Computed values

According to r2SCAN+rVV10, a 4-atom Mo cluster on bare C54-TiSi2(001) (remark: the thin slab distorts; the surface is metastable, as it has a lower form; this method missed its lab check; reactions weren't searched for, so a lower one may exist) has an energy of the surface-bond-breaking configuration relative to the lowest-energy intact configuration of -1.34 eV.

At the PBE0-D3(BJ)//ωB97X-D3(BJ) level, gaseous LaH(vinyl)2 (name: hydridodivinyllanthanum) (remark: not checked against measurements) shows an IP_vert of 8.13 eV, an AIE (cation rearranges) of 4.73 eV, a vertical electron affinity of 0.49 eV, an electron affinity E(optimized neutral) − E(optimized anion) of 0.57 eV and an anion vertical electron detachment energy (VEDE) of 0.67 eV.

According to r2SCAN with HSE06 band edges, La on Ti's site in tetragonal BaTiO3 (P4mm) (in the growth that favours it most, with chemical potentials relative to the elements of -7.53 eV for La and -8.88 eV for Ti) (remark: the perfect host is probably unstable at 0 K; not checked against measurements) has a formation energy at the VBM for charge state +1 of 3.70 eV, a formation energy at the VBM for charge state -1 of 3.15 eV and a defect formation energy E^f for a mid-gap Fermi level of 1.49 eV.

At the r²SCAN level, a Zn atom (bonded to 4 O; 3.64 Å from the defect) at an O vacancy holding one H (charge +1; as H on metal; the missing O was bonded to 2 In and 2 Ga; nearest metals Ga at 1.8 Å, Ga at 2.0 Å, In at 2.3 Å, In at 2.4 Å and Ga at 3.4 Å) in non-crystalline In–Ga–Zn oxide with [In]:[Ga]:[Zn] = 4:1:1 (remark: not checked against measurements; a learned potential made the glass; without the cell's charged background, about 0.2 eV higher per unit of positive charge; with the core hole its sign may differ) shows an initial-state Zn 1s core-level binding energy shift relative to the Zn average in the defect-free film of 0.52 eV and an initial-state ΔBE(Zn 1s) vs. the same atom without the defect of 0.12 eV.